Computed values

With GGA-PBEsol, we obtain for Ag2CdGeSeTe3 (Cm, No. 8) a mean atomic volume of 29.7 Å³/atom.
Calculations on CdZn2SeTe2 (P2) (+2.4% uniaxial strain along [010]) with r²SCAN (remark: without LO-TO splitting) yield a highest optical phonon frequency at Γ of 195 cm⁻¹.
Calculations on chalcopyrite magnesium silicon nitride (+3% uniaxial deformation along [110]) with GAM yield a mean atomic volume of 10.8 Å³/atom.
With HSE, we obtain for LiC2HO2 (P-1, No. 2) (+3% uniaxial deformation along [100]) (remark: doubtful: the step to a band edge, which was taken from another method's bands, may not hold here) a calculated energy band gap of 4.63 eV.
With r2SCAN+D3(BJ), we obtain for AuInTe2 (P1, No. 1) a frequency of the highest optical mode at Γ in the computed cell of 179.1 cm⁻¹.
With GGA-PBEsol, we obtain for CaGe (Cmcm) a mean atomic volume of 24.0 Å³/atom.
Calculations on MgY2Ag (Fm-3m, No. 225) with PET-OMat-S (machine-learned potential) yield a heat of formation of -0.18 eV atom⁻¹.
Calculations on Ba2N2F (C2/c, No. 15) with PET-MAD-S 1.6 (machine-learned potential) yield a shear modulus (VRH average) of 12.86 GPa, an aggregate Young's modulus Y (VRH) of 33.53 GPa, a Hill-averaged Poisson ratio of 0.304, a speed of sound (longitudinal, polycrystalline) of 3.024 km/s, a polycrystalline shear wave velocity of 1.605 km/s and a Debye temperature derived from elastic moduli of 192.3 K.
With GGA-PBEsol, we obtain for CaLuZn (I4mm, No. 107) a Debye temperature derived from elastic moduli of 234.5 K.
Calculations on HgGaSTe (P-3m1) with LDA yield a DOS near E_F (about ±0.2 eV) of 0.218 states/eV per atom.
With PET-OMat-S (machine-learned potential), we obtain for FePtF6 (R-3, No. 148) a shear modulus (VRH average) of 21.22 GPa, an aggregate Young's modulus Y (VRH) of 52.01 GPa, an elastic stiffness c11 of 50.73 GPa, an elastic stiffness c12 of 7.17 GPa, an elastic stiffness c13 of 29.92 GPa and an elastic stiffness c33 of 72.25 GPa.
Calculations on ZnO (P63/m) with HSE yield a calculated minimum vertical band gap of 2.722 eV. Experimentally, ZnO (wurtzite, P63mc) has a band gap of 3.2 eV.
Calculations on pyrite-type GeN2 (Pa-3) (+1.5% biaxial strain in the (001) plane, other dimensions held) with r2SCAN+D3(BJ) yield a low-frequency dielectric constant of 15.6.
Calculations on Li2SnI4 (C2/m) with GGA-PBEsol yield a calculated minimum vertical band gap of 2.117 eV.
Calculations on Ca2SCl2 (P-3m1, No. 164) with rVV10 (remark: doubtful) yield a hole effective mass m_h* harmonically averaged over directions of 0.979 m0.
With r²SCAN, we obtain for LaPdSb (F-43m, No. 216) a lowest Γ-point phonon frequency excluding acoustic modes (imaginary reported as negative) of 101.7 cm⁻¹, a lattice thermal conductivity (κ_xx + κ_yy + κ_zz)/3 at 300 K of 1.652 W/m-K and a Tr(κ_L)/3 at 300 K with zero isotopic mass variance of 1.660 W/m-K.